First-principles data

| formula | case | functional | theoretical max. energy gap near E_F [eV] | theoretical E_gap (HOMO-LUMO) [eV] |
|---|---|---|---|---|
| InYI6 | neutral yttrium antisite on the indium site (YIn) in a sheet, calculated in a cell of 32 atoms | r²SCAN | 2.258 | 2.258 |